First-principles data

* (110)-oriented V₃PN surface [No. 63], 5.9 Å thin film: DFT (PBEsol) surface formation energy 2.45 J/m2